Computed values

triclinic manganese tin fluoride Mn23SnF48 (P1) | r2SCAN+U | largest atomic moment: 4.28 μB | magnetisation: 0.06 T | lead of parallel spins over the best other order: -17 meV per magnetic atom